First-principles data

PBEsol predicts that Ba2CaPbTe4 (space group P2/m, no. 10) has a formation energy of -1.38 eV/atom.

PBEsol+DMFT gives Li3VTe4 (space group P-43m) a calculated band gap of 0.92 eV.

r2SCAN+D3(BJ) predicts that CuC4N3 (space group Ima2, no. 46) (remark: doubtful: it relaxed to a cell whose proportions differ from the given one's by over 8%) has a volume of 13.6 Å³/atom.

PBEsol predicts that MgCd2ZnSO3 (space group Pm, no. 6) (-0.8% uniaxial strain along [010]) (remark: without LO-TO splitting) has a highest zone-center phonon frequency of 521 cm-1.